Simulation summary

Task: estimate the DFT-HSE06 result for In3AlP4 in P-43m.
Answer: net magnetization 0.00 μ_B/atom

Q: What does r2SCAN+rVV10 give for BaZnBi2 in I4/mmm?
A: The net magnetization is 0.00 μ_B/atom.

Task: estimate the DFT-r2SCAN result for Zr6RuO in P-1.
Answer: net magnetization 0.00 μ_B/atom

Task: estimate the r2SCAN+rVV10 result for Ca3Sb2O in Cmcm.
Answer: net magnetization 0.00 μ_B/atom